Simulation summary

compound & space group & system & theory & surface energy [J/m2] \\
\hline
Ti5Cr & Cmmm & (100) surface, 4.5 Å film & GGA-PBEsol & 1.96 \\